Simulation summary

Crystal & Space group & System & Functional & Result & experimental value \\
\hline
cubic Mn3Ni2Si & Fd-3m & - & r2SCAN meta-GGA & volume 13 Å³ per atom & - \\
orthorhombic K5I4Br & Immm & - & r2SCAN+rVV10 & formation energy -1.7 eV per atom & - \\
tetragonal Li3MnNH2 & P4/nmm & - & r2SCAN+rVV10 & volume 9 Å³ per atom & - \\
Li3Tl2CuFe2Se6 & P2 & - & r2SCAN meta-GGA & calculated band gap 0.9 eV & - \\
Cr(OH)2 & C2/m & start: HSE06 & DFT (HSE06) & band gap of the HSE06 run from which G0W0 starts 3.18 eV & - \\
monoclinic K2W3Mo3Te6 & P2_1/m & - & r2SCAN+rVV10 & density 7.54 g/cm³; energy above competing phases -2 meV/atom; cohesive energy 4.77 eV/atom & - \\
Li3Al & Fm-3m & - & DFT (PBE) & volume 17 Å³ per atom & - \\
monoclinic Cs2WF6 & C2/m & - & DFT (PBE) & formation energy -2.7 eV per atom & - \\
triclinic Li4CuAlSe4 & P-1 & - & HSE06 hybrid DFT & calculated band gap 3.3 eV & - \\
orthorhombic LaLuAl2O6 & Pmn2_1 & - & r2SCAN meta-GGA & bulk modulus 204 GPa & - \\
tetragonal Sc5As3P & P4/nmm & - & PBEsol, Reuss's bound at 300 K & Reuss bulk modulus at 300 K by PBEsol 89 GPa & - \\
orthorhombic Han purple (BaCuSi2O6) & Cmcm & - & r2SCAN meta-GGA & density 3.94 g/cm³; energy above competing phases 24 meV/atom; cohesive energy 5.90 eV/atom & - \\
monoclinic CuGe2P3 & Cc & (11-1) face & r2SCAN meta-GGA & surface energy 0.9 J/m² & - \\
(C4H4N2)(C2I2) & P-1 & - & r2SCAN+D4 & magnetic moment 0.0 μB per atom & - \\
trigonal LaCoTeO6 & P-31c & - & DFT (PBE) & formation energy -1.8 eV per atom & - \\
tetragonal Ba2ZnI4F2 & P-4m2 & - & r2SCAN meta-GGA & bulk modulus 13 GPa & - \\
rutile manganese difluoride & P4_2/mnm & - & HSE06 hybrid DFT & narrowing of the HSE06 gap on aligning the spins 1.13 eV; HSE06 gap with parallel spins 3.68 eV & - \\
trigonal BaSrFe4O8 & P-31m & - & r2SCAN meta-GGA & density 4.65 g/cm³; energy above competing phases -38 meV/atom; cohesive energy 5.41 eV/atom & - \\
monoclinic Li3AlS3 & Cc & - & r2SCAN+rVV10 & volume 18 Å³ per atom & - \\
tetragonal NiPd2Hg & P4/mmm & - & r2SCAN meta-GGA & formation energy -0.1 eV per atom & - \\
hexagonal FrMnF3 & P6_3/mmc & - & r2SCAN+U & largest atomic moment 4.28 μB; magnetisation 0.00 T; lead of parallel spins over the best other order -13 meV per magnetic atom & - \\
rhombohedral Si2BON3 & R32 & - & AFQMC on cohesion (with the RPA's size correction) & cohesive energy by AFQMC 6.34 eV per atom; share of the cohesive energy that comes from correlation 31 % & - \\
orthorhombic NaAg4GaO4 & C222_1 & - & r2SCAN meta-GGA & volume 15 Å³ per atom & - \\
RhAs3 & Im-3 & - & DFT (PBE) & calculated band gap 0.0 eV & - \\
rocksalt titanium monocarbide & - & - & DFT (PBE) & formation energy -0.8 eV per atom & formation enthalpy = -184.1 kJ/mol (298.15 K, oxygen bomb calorimetry) \\
monoclinic (Se2S6)(I2) & P2/c & - & r2SCAN+D4 & formation energy 0.0 eV per atom & - \\
Pa2GeAs2 & P4/nmm & - & r2SCAN meta-GGA & volume 23 Å³ per atom & - \\
zincblende magnesium selenide & - & - & HSE06 hybrid DFT & calculated band gap 3.6 eV & band gap = 4.05 eV (zinc blende, 300 K) \\
rhombohedral thallium(III) oxyfluoride (TlOF) & R-3m & - & r2SCAN meta-GGA & magnetic moment 0.0 μB per atom & - \\
cubic Tl2CoVCl6 & Fm-3m & - & r2SCAN+U & largest atomic moment 2.68 μB; magnetisation 0.29 T; lead of parallel spins over the best other order 5 meV per magnetic atom & - \\
triclinic LiH2PO4·H2O & P1 & gap: HSE06, wavelength: 589, thickness: 500 & an independent-particle absorption spectrum (r2SCAN+D4, shifted to HSE06's gap) & calculated height of the onset of absorption above the band gap 1.03 eV; spread of the onset of absorption between polarisations 0.48 eV; absorption coefficient at 589 nm 0.00 per μm; limiting solar efficiency of a film 500 nm thick 0.0 %; refractive index at 589 nm 1.52; birefringence at 589 nm 0.062 & - \\
Ca2SiS4 & Fd-3m & - & HSE06 hybrid DFT & calculated least direct gap 1.74 eV & - \\